PET-OMAD-S (machine-learned potential) predicts that HfMo3 (space group P4/mmm, tetragonal) has a bulk modulus of 201 GPa.
PET-MAD-S 1.6 (machine-learned potential) gives HfTaWMo (space group Pmmm, orthorhombic) a bulk modulus of 170 GPa.